Computed values

At the r²SCAN+rVV10 level, a surface Rh atom (bonded to 9 Rh, and to Cl and Si of the adsorbate; 0.1 Å above the adsorbate-free surface's top heavy atom) beside the adsorbed product of the step SiCl4 → SiCl3* + Cl* on adsorbate-free Rh (111) facet (1.01 nm⁻² coverage) (remark: the product may have lower forms) shows a min. Rh-Rh bond distance of 2.63 Å, a longest Rh-Rh bond distance of 2.75 Å, a Rh–Cl bond length to the adsorbate of 2.51 Å and a Rh–Si bond length to the adsorbate of 2.92 Å.